DFT results

With r²SCAN+rVV10, we obtain for C3 O2 Ta4 (R3̄m) a mean atomic volume of 11.4 A^3/atom.
Calculations on barium chromium phosphide (Ba₂CrP₂) (Ibam) with r²SCAN+rVV10 yield a net magnetic moment μ of 0.00 Bohr magnetons per atom.
With r²SCAN+D4, we obtain for Cd1 Ge2 I6 (Pm) a net magnetic moment μ of 0.00 Bohr magnetons per atom.
In the lab, GdNi2 (Fd-3m) shows a saturation moment per atom of 2.37 μB (cubic Laves, 4.2 K). With r2SCAN, we obtain for cubic Laves phase GdNi₂ a net magnetic moment μ of 2.35 Bohr magnetons per atom.
Calculations on CaZnF4 (I41/a) with r²SCAN+rVV10 yield a formation energy of -3.44 eV per atom.
Calculations on cesium yttrium zinc telluride (CsYZnTe₃) (Cmcm) with r2SCAN yield a shear modulus of 12 GPa and a Young's modulus of 31 GPa.
Calculations on cesium rhenium phosphide (CsRe₂P₂) (I4/mmm) with r2SCAN yield a mean atomic volume of 22.6 A^3/atom.
Experimentally, InSb (F-43m) has a density of 5.82 g/cm³ (sphalerite). Calculations on indium antimonide-I with r2SCAN yield a density ρ of 5.58 g/cm^3, an energy relative to the most stable decomposition products of -232 meV/atom and an electronic density of states at the Fermi level N(EF) of 0.00 per eV per atom.
With r2SCAN, we obtain for Li5 S2 Se1 (P3m1) a density ρ of 2.20 g/cm^3, an energy relative to the most stable decomposition products of 68 meV/atom and a cohesive energy of 3.37 eV per atom.
Calculations on nickel molybdenum oxide (Ni₂MoO₄) (Cmmm) with r²SCAN+U yield a density ρ of 5.96 g/cm^3.
With diffusion Monte Carlo on cohesion (with LDA's fixed nodes, against r²SCAN), we obtain for tetragonal lithium metaborate a diffusion Monte Carlo correction to the cohesive energy of 0.03 eV per atom.
With r2SCAN, we obtain for the Sc-Au-Ga compound ScAu₂Ga (Fm3̄m) a formation energy of -0.63 eV per atom.
Experimentally, W2C (hexagonal) has a density of 17.15 g/cm³ (X-ray) and a cohesive energy of 8.44 eV per atom (atomization energy from thermochemical data at 298 K). Calculations on epsilon-ditungsten carbide with r2SCAN yield a density ρ of 16.86 g/cm^3, an energy relative to the most stable decomposition products of 127 meV/atom, a cohesive energy of 7.84 eV per atom and an electronic density of states at the Fermi level N(EF) of 0.54 per eV per atom.
With r2SCAN, we obtain for barium manganese iron germanide (Ba₂Mn₃FeGe₄) (P4₂/nnm) a net magnetic moment μ of 0.00 Bohr magnetons per atom.
Calculations on Au1 Bi2 I1 O4 (C2/m) with optB86b-vdW yield a mean atomic volume of 18.8 A^3/atom.
Calculations on Rb2TiI6 (Fm-3m) with r²SCAN+rVV10 yield a net magnetic moment μ of 0.00 Bohr magnetons per atom.